NaLi3Br4 (space group #221)
functional: SCAN
CBM effective mass: 0.35 m_e

Y2AsPO8 (space group #119)
functional: PBEsol
CBM effective mass: 0.64 m_e